Calculated properties

## magnesium metasilicate [C2/m, #12], +1.5% (001) biaxial strain
GGA-PBEsol results
lattice constant a: 12.71 Å
lattice constant b: 2.946 Å
lattice constant c: 5.576 Å
density: 3.245 g/cm³
mean distance to the nearest neighbour: 1.709 Å
shortest distance from Mg to its first shell of neighbours: 1.985 Å
experimental value: unstrained MgSiO3 (enstatite (orthorhombic), Pbca): density 3.18 g/cm³ (synthetic)

## GeSi11 [Cm]
r2SCAN meta-GGA results
lattice constant a: 14.34 Å
lattice constant b: 3.844 Å
lattice constant c: 9.197 Å
density: 2.601 g/cm³
mean distance to the nearest neighbour: 2.353 Å
β of the conventional cell: 106.1 °